{"compound": "polar o-phase (Pca21) Hf0.5Zr0.5O2 (010) film with 6 layers of metal ions and vacuum on both sides", "system": "polarization along the c axis, alternating Hf/Zr layers, coverage of 2 H2O per 27 Å² on each surface", "method": "one-shot HSE06 on r²SCAN+rVV10 orbitals and geometries", "remark": "not checked against measurements; the bare film is only metastable; sensitive to the arrangement of H", "change in ionization potential relative to the bare film (from the bulk VBM, averaged over both surfaces) [eV]": -0.51}